| Crystal | Space group | Case | Method | a [Å] | Length of lattice vector c [Å] | Average nearest-neighbor distance at the 6-coordinate dopant site [Å] | Volume change per atom [%] |
|---|---|---|---|---|---|---|---|
| 1T-vanadium disulfide | P-3m1, no. 164 | Al incorporated on the vanadium sublattice (Al_V), substituted fraction x = 1/9 | r2SCAN+D3(BJ) | 3.258 | 5.710 | 2.355 | 0.881 |